formula & space group & functional & result \\
\hline
La$_{4}$Sn$_{2}$Sb & #122 & r²SCAN & net magnetization 0.1 μB/atom \\
Rb$_{3}$La$_{3}$HfTe$_{8}$ & #166 & r²SCAN+rVV10 & theoretical smallest direct gap including spin–orbit coupling (SOC) 1.17 eV \\
Sc$_{3}$Hf$_{4}$ZrN$_{8}$ & #166 & r²SCAN & elastic tensor component C$_{11}$ 493 GPa; elastic tensor component C$_{12}$ 124 GPa; elastic tensor component C$_{13}$ 137 GPa; elastic tensor component C$_{33}$ 474 GPa; elastic tensor component C$_{44}$ 194 GPa; elastic tensor component C$_{14}$ -17.8 GPa \\
Tb$_{4}$Rh$_{7}$Sb$_{6}$ & #229 & r²SCAN & DOS at the Fermi level 0.47 per eV per atom \\
CaMg2Ag & P4/nmm & r²SCAN & DOS at the Fermi level 0.52 per eV per atom \\
La$_{2}$TaS$_{6}$ & #14 & HSE06 & theoretical band gap including spin-orbit coupling 0.00 eV \\
La2Ir4CuGe3 & P-4m2 & r²SCAN & N_5d(E$_{F}$) of La in states/(eV·La atom) 0.57; N_4f(E$_{F}$) of La in states/(eV·La atom) 0.090; N_5d(E$_{F}$) of Ir in states/(eV·Ir atom) 0.42; N_3d(E$_{F}$) of Cu in states/(eV·Cu atom) 0.17; N_4s(E$_{F}$) of Ge in states/(eV·Ge atom) 0.056; N_4p(E$_{F}$) of Ge in states/(eV·Ge atom) 0.37 \\
CaBiO(PO4) & P-1 & r²SCAN & pressure derivative of the band gap 10.3 meV/GPa; theoretical volume deformation potential of the band gap a$_{V}$ -0.55 eV; theoretical slope of the minimum direct gap vs. ln(V/V$_{0}$) -0.17 eV; B 53.0 GPa \\